[r²SCAN] GaAl2PAs2 (space group P3m1, trigonal): lattice parameter along the a axis = 3.963 Å, lattice parameter c = 9.702 Å, mass density = 3.831 g/cm³, mean nearest-neighbour (NN) spacing = 2.412 Å, shortest Ga nearest-neighbour distance = 2.439 Å, longest Ga–neighbour distance in the first coordination sphere = 2.451 Å
[r²SCAN+D3(BJ)] MgPb2I6 (space group C2/m, monoclinic), -3% [010] uniaxial strain: lattice parameter along the a axis = 16.58 Å, b-axis lattice constant = 4.271 Å, lattice parameter c = 10.46 Å, mass density = 5.525 g/cm³, mean nearest-neighbour (NN) spacing = 3.068 Å, shortest Mg nearest-neighbour distance = 2.953 Å
[PBEsol] Si5C3Ge2 (space group Imm2, orthorhombic): lattice parameter along the a axis = 3.108 Å, b-axis lattice constant = 18.45 Å, lattice parameter c = 4.636 Å, mass density = 4.019 g/cm³, mean nearest-neighbour (NN) spacing = 1.997 Å, average distance from Ge to its 4 nearest neighbors = 2.411 Å
[r²SCAN+D3(BJ)] Hf2SnPtSe8 (space group P2/m, monoclinic): lattice parameter along the a axis = 6.465 Å, b-axis lattice constant = 3.755 Å, lattice parameter c = 12.25 Å, mass density = 7.273 g/cm³, mean nearest-neighbour (NN) spacing = 2.623 Å, cell angle beta (conventional cell) = 90.78 °
[HSE06] Na2AgCl3 (space group Immm, orthorhombic), +2% biaxial strain parallel to (001): lattice parameter along the a axis = 4.081 Å, b-axis lattice constant = 5.743 Å, lattice parameter c = 11.71 Å, mass density = 3.148 g/cm³, mean nearest-neighbour (NN) spacing = 2.812 Å, shortest Cl nearest-neighbour distance = 2.809 Å
[r²SCAN] barium zincate (space group Cmcm, orthorhombic): lattice parameter along the a axis = 3.478 Å, b-axis lattice constant = 11.99 Å, lattice parameter c = 5.945 Å, mass density = 6.291 g/cm³, mean nearest-neighbour (NN) spacing = 2.172 Å, shortest Zn nearest-neighbour distance = 1.966 Å
[r²SCAN] Au4Si (space group I-42m): lattice parameter along the a axis = 5.705 Å, lattice parameter c = 5.537 Å, mass density = 15.04 g/cm³, mean nearest-neighbour (NN) spacing = 2.493 Å, shortest Si nearest-neighbour distance = 2.493 Å, longest Si–neighbour distance in the first coordination sphere = 2.549 Å
[r²SCAN] La6MoO12 (space group R-3, rhombohedral), at a pressure of 2 GPa: lattice parameter along the a axis = 10.24 Å, lattice parameter c = 9.887 Å, mass density = 6.216 g/cm³, mean nearest-neighbour (NN) spacing = 2.181 Å, shortest Mo nearest-neighbour distance = 1.943 Å, longest Mo–neighbour distance in the first coordination sphere = 1.943 Å